We ran r2SCAN+rVV10 on one He atom in non-crystalline SiCN hydrogenated to 39 at.% H (cell formula Si36N22C28H54) (at one cell's bottleneck, in a ring of 13 Si, 10 C and 3 N atoms, centred 1.98 Å from the nearest atom of the undisturbed glass, closest contact He to H 2.04 Å) (remark: not checked against measurements; the glass is a bond-switching model) and found that its permeation energy barrier ΔE_perm (top of the easiest pathway through the glass, with the free gas as zero) is 0.14 eV, its diffusion barrier (highest point on the lowest-barrier path through the glass, relative to the lowest-energy site) is 0.17 eV and its ΔZPE (permeation barrier) is 0.03 eV.

When one NO molecule in organosilicate glass (SiCOH) with CH2 as a quarter of its bridges (modelled as Si32C16O48H32) (at one cell's bottleneck, in a ring of 7 Si, 1 C and 6 O atoms, centred 2.06 Å from the nearest atom of the undisturbed glass, closest contact O to H 2.13 Å) is calculated with r2SCAN+rVV10 (remark: not checked against measurements; the glass is a bond-switching model; the search can miss sites where the gas takes an electron or reacts), the permeation energy barrier ΔE_perm (top of the easiest pathway through the glass, with the free gas as zero) is 0.76 eV, the diffusion barrier (highest point on the lowest-barrier path through the glass, relative to the lowest-energy site) is 1.12 eV and the ΔZPE (permeation barrier) is 0.05 eV.

We ran r2SCAN on r2SCAN+rVV10 geometries on one CH4 molecule in organosilica glass (SiCOH) with equimolar CH3 and Si (model composition Si22C22O33H66) (at one cell's bottleneck, centred 1.67 Å from the nearest atom of the undisturbed glass, closest contact H to H 2.10 Å) (remark: not checked against measurements; the glass is a bond-switching model) and found that its permeation energy barrier ΔE_perm (top of the easiest pathway through the glass, with the free gas as zero) is 0.50 eV and its diffusion barrier (highest point on the lowest-barrier path through the glass, relative to the lowest-energy site) is 0.48 eV.

We ran r2SCAN+rVV10 on one Kr atom in amorphous SiBCN with 8% H (modelled as Si28B24N54C8H10) (at one cell's bottleneck, in a ring of 8 Si, 3 B and 11 N atoms, centred 1.94 Å from the nearest atom of the undisturbed glass, closest contact Kr to H 2.37 Å) (remark: not checked against measurements; the glass is a bond-switching model) and found that its permeation energy barrier ΔE_perm (top of the easiest pathway through the glass, with the free gas as zero) is 2.20 eV and its ΔZPE (permeation barrier) is 0.02 eV.

We ran PBE0-D3(BJ) on r2SCAN+rVV10 geometries on one CO molecule in SiO2 glass of ordinary density modelled by the bond-switching method (at one cell's bottleneck, in a ring of 8 Si and 8 O atoms, centred 2.41 Å from the nearest atom of the undisturbed glass, closest contact C to O 2.49 Å) (remark: not checked against measurements; the glass is a bond-switching model) and found that its permeation energy barrier ΔE_perm (top of the easiest pathway through the glass, with the free gas as zero) is 0.72 eV and its diffusion barrier (highest point on the lowest-barrier path through the glass, relative to the lowest-energy site) is 1.01 eV.

When one Ar atom in amorphous HfO2 is calculated with rev-vdW-DF2 on r2SCAN+rVV10 geometries (remark: not checked against measurements; a learned potential made the glass; in some cells a lower path may be missing), the median permeation barrier over 5 cells (highest point on the lowest-barrier path through the glass, relative to the free gas) is 5.27 eV and the migration barrier from the lowest-energy site to the highest saddle point on the most favorable path through the glass, median across 5 simulation cells is 3.53 eV.

We ran r2SCAN+rVV10 on one Xe atom in amorphous SiO2 with one OH group to six Si (modelled as Si36O75H6) (at one cell's bottleneck, centred 1.1 Å from the nearest atom of the undisturbed glass, closest contact Xe to H 2.69 Å) (remark: not checked against measurements; the glass is a bond-switching model) and found that its permeation energy barrier ΔE_perm (top of the easiest pathway through the glass, with the free gas as zero) is 1.35 eV, its diffusion barrier (highest point on the lowest-barrier path through the glass, relative to the lowest-energy site) is 1.44 eV and its ΔZPE (permeation barrier) is 0.01 eV.

When one Ne atom in OSG (SiCOH) with two methyl groups per three Si atoms (modeled as Si27C18O45H54) (at one cell's bottleneck, centred 1.88 Å from the nearest atom of the undisturbed glass, closest contact Ne to H 2.09 Å) is calculated with r2SCAN on r2SCAN+rVV10 geometries (remark: not checked against measurements; the glass is a bond-switching model), the permeation energy barrier ΔE_perm (top of the easiest pathway through the glass, with the free gas as zero) is 0.28 eV and the diffusion barrier (highest point on the lowest-barrier path through the glass, relative to the lowest-energy site) is 0.34 eV.

We ran rev-vdW-DF2 on r2SCAN+rVV10 geometries on one H2 molecule in non-crystalline SiCN hydrogenated to 21 at.% H (cell formula Si46N32C26H28) (at one cell's bottleneck, in a ring of 6 Si, 4 C and 2 N atoms, centred 1.34 Å from the nearest atom of the undisturbed glass, closest contact H to H 1.66 Å) (remark: not checked against measurements; the glass is a bond-switching model; for the intact gas, which may also react with the glass) and found that its permeation energy barrier ΔE_perm (top of the easiest pathway through the glass, with the free gas as zero) is 1.67 eV and its diffusion barrier (highest point on the lowest-barrier path through the glass, relative to the lowest-energy site) is 1.87 eV.

When one NO molecule in Si4O5N2 (amorphous) (at one cell's bottleneck, in a ring of 8 Si, 3 N and 5 O atoms, centred 1.97 Å from the nearest atom of the undisturbed glass, closest contact O to O 2.41 Å) is calculated with rev-vdW-DF2 on r2SCAN+rVV10 geometries (remark: not checked against measurements; a learned potential made the glass; the search can miss sites where the gas takes an electron or reacts), the permeation energy barrier ΔE_perm (top of the easiest pathway through the glass, with the free gas as zero) is 0.81 eV.

When one NO molecule in hydrogenated amorphous carbon (a-C:H) with 36% H (modelled as C96H54) (at one cell's bottleneck, centred 1.7 Å from the nearest atom of the undisturbed glass, closest contact N to H 1.81 Å) is calculated with PBE0-D3(BJ) on r2SCAN+rVV10 geometries (remark: not checked against measurements; the glass is a bond-switching model; the search can miss sites where the gas takes an electron or reacts), the permeation energy barrier ΔE_perm (top of the easiest pathway through the glass, with the free gas as zero) is 0.87 eV and the diffusion barrier (highest point on the lowest-barrier path through the glass, relative to the lowest-energy site) is 1.16 eV.

We ran rev-vdW-DF2 on r2SCAN+rVV10 geometries on one NH3 molecule in hydrogenated amorphous silicon-carbon alloy (a-SiC:H) with 42 at.% H (model composition Si40C44H60) (at one cell's bottleneck, centred 1.63 Å from the nearest atom of the undisturbed glass, closest contact H to H 1.65 Å) (remark: not checked against measurements; the glass is a bond-switching model; a lower path may be missing) and found that its permeation energy barrier ΔE_perm (top of the easiest pathway through the glass, with the free gas as zero) is 0.96 eV and its diffusion barrier (highest point on the lowest-barrier path through the glass, relative to the lowest-energy site) is 1.28 eV.

When one HF molecule in hydrogenated amorphous silicon nitride (SiN:H) with 20% H (modelled as Si44N62H26) (at one cell's bottleneck, in a ring of 9 Si and 9 N atoms, centred 1.58 Å from the nearest atom of the undisturbed glass, closest contact H to N 1.40 Å) is calculated with rev-vdW-DF2 on r2SCAN+rVV10 geometries (remark: not checked against measurements; the glass is a bond-switching model; for the intact gas, which may also react with the glass), the permeation energy barrier ΔE_perm (top of the easiest pathway through the glass, with the free gas as zero) is 0.07 eV and the diffusion barrier (highest point on the lowest-barrier path through the glass, relative to the lowest-energy site) is 0.72 eV.

When one H2O molecule in silicon-rich hydrogenated amorphous silicon nitride (SiN:H) with 13% H (modelled as Si52N56H16) is calculated with PBE0-D3(BJ) on r2SCAN+rVV10 geometries (remark: not checked against measurements; the glass is a bond-switching model; for the intact gas, which may also react with the glass; may be too low, as a cell with no path isn't counted), the barrier to permeation (highest point of the easiest path through the glass, relative to the free gas, median from one cell) is 4.18 eV and the barrier to diffusion (highest point of the easiest path through the glass, relative to the lowest site, median from one cell) is 4.75 eV.

When one Ar atom in ZrO2 (amorphous) (at one cell's bottleneck, in a ring of 5 Zr and 5 O atoms, centred 0.95 Å from the nearest atom of the undisturbed glass, closest contact Ar to O 2.41 Å) is calculated with PBE0-D3(BJ) on r2SCAN+rVV10 geometries (remark: not checked against measurements; a learned potential made the glass; bonds of the glass change; a lower path may be missing), the permeation energy barrier ΔE_perm (top of the easiest pathway through the glass, with the free gas as zero) is 5.19 eV and the diffusion barrier (highest point on the lowest-barrier path through the glass, relative to the lowest-energy site) is 4.00 eV.

We ran PBE0-D3(BJ) on r2SCAN+rVV10 geometries on one CO2 molecule in PSG with a cation fraction P/(P + Si) of 1/9 (model Si32P4O74) (at one cell's bottleneck, in a ring of 8 Si, 2 P and 10 O atoms, centred 2.21 Å from the nearest atom of the undisturbed glass, closest contact C to O 2.60 Å) (remark: not checked against measurements; the glass is a bond-switching model) and found that its permeation energy barrier ΔE_perm (top of the easiest pathway through the glass, with the free gas as zero) is 0.63 eV and its diffusion barrier (highest point on the lowest-barrier path through the glass, relative to the lowest-energy site) is 0.94 eV.

We ran PBE0-D3(BJ) on r2SCAN+rVV10 geometries on one Ar atom in amorphous Nb2O5 (at one cell's bottleneck, in a ring of 6 Nb and 6 O atoms, centred 2.04 Å from the nearest atom of the undisturbed glass, closest contact Ar to O 2.71 Å) (remark: not checked against measurements; a learned potential made the glass; bonds of the glass change) and found that its permeation energy barrier ΔE_perm (top of the easiest pathway through the glass, with the free gas as zero) is 0.99 eV and its diffusion barrier (highest point on the lowest-barrier path through the glass, relative to the lowest-energy site) is 1.17 eV.

When one N2 molecule in amorphous carbon-doped silicon oxide (SiCOH) with a methyl/Si molar ratio of one third (represented by Si30C10O55H30) (at one cell's bottleneck, centred 0.53 Å from the nearest atom of the undisturbed glass, closest contact N to H 2.46 Å) is calculated with r2SCAN on r2SCAN+rVV10 geometries (remark: not checked against measurements; the glass is a bond-switching model), the permeation energy barrier ΔE_perm (top of the easiest pathway through the glass, with the free gas as zero) is 0.78 eV and the diffusion barrier (highest point on the lowest-barrier path through the glass, relative to the lowest-energy site) is 0.87 eV.

We ran r2SCAN on r2SCAN+rVV10 geometries on one H2 molecule in B/P co-doped amorphous silica (3 B and 2 P per 14 Si, Si28B6P4O75 supercell) (at one cell's bottleneck, in a ring of 5 Si, 3 B, 2 P and 10 O atoms, centred 1.93 Å from the nearest atom of the undisturbed glass, closest contact H to O 2.23 Å) (remark: not checked against measurements; the glass is a bond-switching model) and found that its permeation energy barrier ΔE_perm (top of the easiest pathway through the glass, with the free gas as zero) is 0.48 eV and its diffusion barrier (highest point on the lowest-barrier path through the glass, relative to the lowest-energy site) is 0.54 eV.

When one NH3 molecule in a-Si:H (10% H, H12Si108 cell) (at one cell's bottleneck, in a ring of 17 Si atoms, centred 0.81 Å from the nearest atom of the undisturbed glass, closest contact H to H 1.64 Å) is calculated with r2SCAN+rVV10 (remark: not checked against measurements; a learned potential made the glass; for the intact gas, which may also react with the glass), the permeation energy barrier ΔE_perm (top of the easiest pathway through the glass, with the free gas as zero) is 1.06 eV, the diffusion barrier (highest point on the lowest-barrier path through the glass, relative to the lowest-energy site) is 2.22 eV and the ΔZPE (permeation barrier) is 0.12 eV.

We ran PBE0-D3(BJ) on r2SCAN+rVV10 geometries on one H2 molecule in amorphous Si2N2O (at one cell's bottleneck, in a ring of 6 Si, 2 N and 4 O atoms, centred 1.97 Å from the nearest atom of the undisturbed glass, closest contact H to O 2.13 Å) (remark: not checked against measurements; a learned potential made the glass) and found that its permeation energy barrier ΔE_perm (top of the easiest pathway through the glass, with the free gas as zero) is 0.98 eV and its diffusion barrier (highest point on the lowest-barrier path through the glass, relative to the lowest-energy site) is 1.18 eV.

We ran r2SCAN on r2SCAN+rVV10 geometries on one Xe atom in non-crystalline silicon oxycarbide containing 9 atom % C but no H (simulation cell Si42C10O64) (at one cell's bottleneck, in a ring of 10 Si, 1 C and 9 O atoms, centred 2 Å from the nearest atom of the undisturbed glass, closest contact Xe to O 2.75 Å) (remark: not checked against measurements; the glass is a bond-switching model) and found that its permeation energy barrier ΔE_perm (top of the easiest pathway through the glass, with the free gas as zero) is 2.42 eV and its diffusion barrier (highest point on the lowest-barrier path through the glass, relative to the lowest-energy site) is 2.49 eV.

When one H2 molecule in InGaZnO4 (amorphous) (at one cell's bottleneck, in a ring of 1 Ga, 1 In, 2 Zn and 4 O atoms, centred 2 Å from the nearest atom of the undisturbed glass, closest contact H to Zn 1.97 Å) is calculated with rev-vdW-DF2 on r2SCAN+rVV10 geometries (remark: not checked against measurements; a learned potential made the glass; bonds of the glass change; for the intact gas, which may also react with the glass), the permeation energy barrier ΔE_perm (top of the easiest pathway through the glass, with the free gas as zero) is 1.66 eV and the diffusion barrier (highest point on the lowest-barrier path through the glass, relative to the lowest-energy site) is 1.29 eV.